Formula  Space group  System  Theory  Remark  Result
Ni7Al  I4/mmm  +1.5% biaxial strain in the (100) plane  GGA-PBEsol  -  lowest ω_opt(Γ) (< 0 if imaginary) 142.0 cm⁻¹
CdMg3S2Te3Zn  Cm  (001) in-plane biaxial strain of -1.6%  MACE-MPA-0 (machine-learned potential)  -  cell volume per atom 28.9 Å3/atom
CGe2SiSn4  Amm2  -  r²SCAN  doubtful: the cell and its end members may not have kept one structure  alloy formation enthalpy from the Amm2 parent compounds Ge2Si5C and Ge2Sn5C 9.528 meV atom⁻¹
AlN2STi4  P-6m2  -  r2SCAN-L  -  cell volume per atom 12.7 Å3/atom